According to r2SCAN+rVV10, the band of the wag of NH2 bonded to Al (mixed with the rock of NH2 bonded to Al; the higher in wavenumber of 2 such; one mode per cell) at the reacting site before the step N-H* + N-Hf(NH2)3* → (N)2Hf(NH2)2* + NH3 (earlier: HfCl4 binds at N-H and loses Cl as HCl, then NH3 replaces the grafted group's Cl with NH2, releasing HCl (three times)) on AlN(10-10) with NH2 and H coadsorbed one per site on all first-layer Al and N atoms respectively (0.9 nm² cell) (remark: not checked against measurements) has an infrared intensity (per cell, field normal to the surface) of 2.6 km/mol.
At the HSE06 level, V_O–2H complex near the interface of a-La2O3 on a-SiO2 (6.0 Å into the amorphous SiO2 from interface 1) (remark: one site in one model) shows a net spin moment (charge state 0) of 0.00 μB.
According to LDA, Ti-doped polar orthorhombic Hf0.75Zr0.25O2 (Pca2₁) with Ti on 3.12% of cation sites (stress-free, one quasi-random Hf23Zr8TiO64 cell) has a mean static permittivity (at fixed strain) of 22.8, a static permittivity along the long axis a (at fixed strain) of 20.4, a static permittivity along b (at fixed strain) of 25.4 and a static permittivity along the polar axis c (at fixed strain) of 22.7.
At the ωB97X-D3(BJ) level, the TS for the homogeneous vapor-phase exchange of ligands that converts BCl(CH2CH3)2 and Zn(C2H5)2 into B(CH2CH3)3 and Zn(C2H5)Cl (singlet path) shows a B-Cl distance (breaking bond) of 1.88 Å, a B-Cl Mayer bond order (breaking bond) of 0.96, a Zn-C distance (breaking bond) of 2.02 Å, a Zn-C Mayer bond order (breaking bond) of 0.81, a B-C distance (forming bond) of 2.39 Å and a B-C Mayer bond order (forming bond) of 0.22.